First-principles data

| Crystal | Symmetry | Theory | Permittivity at 633 nm (ε1) | Permittivity at 633 nm (ε2) |
|---|---|---|---|---|
| Ca2AuGe2 | C2/m | DFT-r2SCAN | 9.9 | 15 |
| BaSrPt10 | Pmmm, #47 | DFT-r2SCAN | -6.8 | 22 |
| Ca2PtGe2 | C2/m, #12 | DFT-r2SCAN | 7.4 | 13 |
| CaNi3As2 | C2/m | DFT-r2SCAN | -1.3 | 13 |